| formula | symmetry | case | theory | remark | result |
|---|---|---|---|---|---|
| ordered SiAs0.5P0.5 | - | neutral arsenic-on-phosphorus antisite defect (As_P) (site 1 of 3) in a sheet, cell size N_atoms = 36 | DFT (LDA) | doubtful | EA 4.09 eV |
| AlSc2N3 | P-3m1 | - | DFT-PBE | - | highest phonon frequency at q = 0 for the cell used in the calculation 685.7 cm^-1 |